Simulation summary

clean tantalum (110) surface, ordered monolayer of the phosphonic acid C12H24F3O3P (R-PO(OH)2 → RPO3H* + ½ H2, R = 12,12,12-trifluorododecyl), molecules packed at 4.35 per nm², 1 to a cell; r2SCAN+rVV10 on rev-vdW-DF2 geometries (remark: not checked against measurements); per-molecule reaction energy ΔE<sub>r</sub> (from the uncoated surface and gaseous reactant, ΔE<sub>r</sub> < 0 favorable) -4.24 eV; work function of the bare surface 5.01 eV
CH3OH adsorbed on Al-terminated Ni2Al3(10-11); rev-vdW-DF2; nearest surface Al distance from adsorbate O 2.00 Å; r<sub>max</sub>(C–H), adsorbate-internal bonds 1.10 Å; C–O bond distance in the adsorbate 1.46 Å; O–H bond distance in the adsorbate 0.99 Å
zincblende gallium arsenide, Cu<sub>Ga</sub>-H<sub>i</sub> complex, N↑ − N↓ equivalent to 1 μB at q = 0 and 0 μB at q = -1; HISS (remark: such values missed their lab check); effective vibrational energy ħΩ of the charge 0 state along the 0/-1 configuration coordinate 14 meV; lattice relaxation energy in charge state -1, starting from the relaxed structure of charge state 0 0.12 eV; Huang-Rhys parameter for charge state -1, from the relaxed geometry of charge state 0 7.8; effective vibrational energy ħΩ of the charge -1 state along the 0/-1 configuration coordinate 15 meV; 0 K emission peak width (FWHM) for capture of a CBM electron by the 0 charge state 0.11 eV
tin-doped AlSb (F-43m) with a dopant concentration of 5.4×10²⁰ atoms/cm³ (3.12% of the aluminum replaced), neutral dopants in a periodic supercell, undoped r2SCAN+rVV10 lattice parameters; DFT (r2SCAN) (remark: not checked against measurements); ⟨Δa/a⟩ expected on full cell relaxation 0.248 %; relative change in lattice parameter per unit dopant concentration 4.64 Å^3; calculated shift in band-gap energy when only the dopants' lattice strain is included 0.010 eV
deprotonation of [Sc(H<sub>2</sub>PO<sub>4</sub>)(H<sub>2</sub>O)<sub>5</sub>]²⁺ in water to give [Sc(HPO<sub>4</sub>)(H<sub>2</sub>O)<sub>5</sub>]⁺ and H⁺, ligand, in any protonation state: phosphate; r2SCAN-D4/SMD//B3LYP-D4 with 12 explicit outer waters (remark: the same calculation in ωB97M-V/SMD missed its lab check; the method's mean absolute error on like measurements is 2.6 log units); acid ionization constant (pK_a) at 25 °C 0.3
non-crystalline MgAl<sub>2</sub>O<sub>4</sub>, one H2O molecule, at rest in the deepest energy well of a single cell, centered 1.96 Å from the closest atom of the undisturbed matrix, with a closest contact of 1.49 Å between H and O; r2SCAN+rVV10 (remark: a learned potential made the glass; for the intact gas, which may also react with the glass); ω<sub>harm</sub> of the guest (highest mode, fixed host) 3640 cm⁻¹; 2nd highest guest harmonic frequency in the frozen-host approximation 2890 cm⁻¹; ω<sub>harm</sub> of the guest (3rd highest mode, fixed host) 1600 cm⁻¹; harmonic vibrational frequency of the guest's 4th highest mode with the glass atoms frozen 940 cm⁻¹; harmonic vibrational frequency of the guest's 5th highest mode with the glass atoms frozen 800 cm⁻¹; harmonic vibrational frequency of the guest's 6th highest mode with the glass atoms frozen 610 cm⁻¹
amorphous In-Ga-Zn oxide (In:Ga:Zn = 3:2:1), O atom (neighbours In at 2.06 Å (which has 6 O), In at 2.06 Å (6 O), In at 2.13 Å (6 O); 3.76 Å from the defect) at interstitial H (charge -1; as H on metal; nearest metals Ga at 1.5 Å, In at 2.3 Å, Ga at 3.4 Å, Ga at 3.7 Å and Zn at 3.8 Å); HSE06 ΔSCF on r2SCAN geometries (remark: not checked against measurements; a learned potential made the glass; usually not the lowest form at this charge; includes a lasting rearrangement of the glass; without the cell's charged background, about 0.2 eV higher per unit of positive charge); O 1s core-level binding energy shift relative to the O average in the defect-free film -0.90 eV
Sb substituting for Si at the coincidence interface of Pnma NiSi(010) with two sheets of graphene, substitution at the most open Si site, coverage one solute per 1.13 nm², 4:21 surface-cell coincidence, twist 12.6°, graphene strained 2.4%/1%; r2SCAN+rVV10 (remark: not checked against measurements; an idealized interface, with no sites tried inside the graphene); bulk-to-segregation-site energy difference for the solute, substitutional in bulk NiSi as reference (negative = exothermic segregation) -2.20 eV